formula & symmetry & case & theory & remark & substitution energy E$_{sub}$ [eV] \\
\hline
HfZrN & Pmn21 & Ta substituting for Zr, 1 in 8 & r2SCAN+SOC & doubtful: it includes the strain energy of another functional's geometry & 0.64 \\
ordered In$_{0.5}$Ga$_{0.25}$Al$_{0.25}$P & P3m1 & Ge at the Al position, substituted fraction x = 1/4 & PET-OMat-S+D3(BJ) (machine-learned potential) & - & 1.43 \\
Co$_4$NiSi$_{10}$ & P$\bar{1}$ & Au at the Co position (site 2 of 2), substituted fraction x = 1/8 & DFT-PBE & - & 2.15 \\
ordered Hf$_{0.5}$Zr$_{0.25}$Ti$_{0.25}$O$_2$ & Pm & N at the O position (site 1 of 8), substituted fraction x = 1/16 & MACE-MPA-0+D3(BJ) (machine-learned potential) & - & 5.06 \\
W4S5Se3 & P3m1 & Nb substituting for W (site 4 of 4), 1 in 12 & PBE+D3(BJ) & - & -0.73 \\
Zr$_3$GeO$_8$ & Cmmm & In at the Zr position (site 1 of 2), substituted fraction x = 1/12 & DFT-PBEsol & - & 6.89 \\
ε-ZrH$_2$ & I4/mmm & O at the H position, substituted fraction x = 1/32 & SevenNet-0 (machine-learned potential) & - & -3.12 \\
VFeN$_2$ & P$\bar{4}$m2 & Mn at the vanadium position, substituted fraction x = 1/8 & DFT-PBEsol & - & 0.99 \\
Cu2ZnSnS4 & I-4 & Sb substituting for Sn, 1 in 4 & DFT (LDA) & doubtful: it includes the strain energy of another functional's geometry & 1.26 \\
ordered Ge$_{0.25}$Si$_{0.75}$O$_2$ & Cmmm & B at the Si position (site 2 of 2), substituted fraction x = 1/6 & DFT-PBE & - & 4.41 \\
CuAu-ordered InGaP2 & P-4m2 & Mg substituting for In, 1 in 8 & PBEsol+D3(BJ) & doubtful: it includes the strain energy of another functional's geometry & 0.16 \\
MoP & P3m1 & Cl at the P position, substituted fraction x = 1/18 & DFT (r2SCAN) & - & 2.99 \\
Bi$_3$V$_3$N$_8$ & Pm & Sb at the Bi position (site 1 of 3), substituted fraction x = 1/6 & PET-OMat-S (machine-learned potential) & - & -0.33 \\
TaSiC$_2$ & P6$_3$mc & Bi at the Si position, substituted fraction x = 1/8 & DFT-PBEsol & - & 3.60 \\
ordered Ta$_{0.5}$Nb$_{0.5}$P & Imm2 & W at the Ta position, substituted fraction x = 1/9 & DFT-PBE & doubtful: it includes the strain energy of another functional's geometry & 0.97 \\
FeSb$_3$ & Im$\bar{3}$ & Sn at the Sb position, substituted fraction x = 1/24 & PET-OMat-S (machine-learned potential) & - & 0.44 \\
RuCoNi$_2$Si$_8$ & P4/mmm & Au at the Ni position, substituted fraction x = 1/4 & PET-OMat-S (machine-learned potential) & - & 1.61 \\
Al2NP & R3m & Ge substituting for P, 1 in 7 & PET-OMat-S (machine-learned potential) & - & 1.97 \\
ordered Ga$_{0.5}$Al$_{0.5}$P$_{0.5}$Sb$_{0.5}$ & I2$_1$2$_1$2$_1$ & Hg at the Ga position, substituted fraction x = 1/8 & DFT-PBE & doubtful & 0.96 \\
ordered Sc$_{0.25}$Al$_{0.75}$N & Cm & Ca at the Sc position (site 2 of 2), substituted fraction x = 1/4 & MACE-MPA-0 (machine-learned potential) & - & 3.09 \\
ordered Cd$_{0.25}$Hg$_{0.5}$Zn$_{0.25}$Te & I$\bar{4}$ & In at the Cd position, substituted fraction x = 1/4 & PET-OMAD-S (machine-learned potential) & - & 0.19 \\
pyrite-type SiP2 & Pa-3 & B substituting for P, 1 in 16 & DFT-PBEsol & - & 1.77 \\
ordered Mg$_{0.5}$Zn$_{0.5}$O & P$\bar{4}$m2 & Cu at the Mg position, (001)-oriented, in-plane biaxial strain of +2%, 1 of 8 sites doped & SevenNet-0+D3(BJ) (machine-learned potential) & - & 5.01 \\
epsilon-MoO$_3$ & - & H at the O position (site 2 of 3), substituted fraction x = 1/24 & r2SCAN+rVV10 & - & 3.69 \\
rock-salt TiN & - & C at the N position, substituted fraction x = 1/16 & revTPSS & doubtful: it includes the strain energy of another functional's geometry & 1.43 \\
Sn2S3Se & Imm2 & Br substituting for Se, 1 in 4 & MACE-MPA-0+D3(BJ) (machine-learned potential) & - & -0.60 \\
ordered Mg$_{0.5}$Cd$_{0.5}$SnO$_3$ & R3 & Ga at the Sn position (site 1 of 2), substituted fraction x = 1/8 & DFT-PBEsol & - & 1.64 \\
ScIn$_3$O$_6$ & R3 & Ca at the Sc position, substituted fraction x = 1/4 & DFT (r2SCAN) & - & 4.44 \\
ordered Ga$_{0.5}$Al$_{0.5}$P & P3m1 & Sn at the P position (next to 3 Al and 1 Ga), substituted fraction x = 1/18 & DFT (LDA) & doubtful: it includes the strain energy of another functional's geometry & 2.76 \\
W2CoAl5 & P4/mmm & Cd substituting for Al (next to 8 Al and 4 W), 1 in 20 & DFT-PBEsol & - & 1.32 \\
ordered Si$_{0.5}$Ge$_{0.5}$ & Cm & Ga at the Si position (site 4 of 5), substituted fraction x = 1/15 & rSCAN & doubtful: it includes the strain energy of another functional's geometry & 0.29 \\
tungstenite (WS$_2$) & P6$_3$/mmc & Br at the S position, (0001)-oriented, in-plane biaxial strain of +2.4%, 1 of 16 sites doped & PBE+D3(BJ) & - & 1.91 \\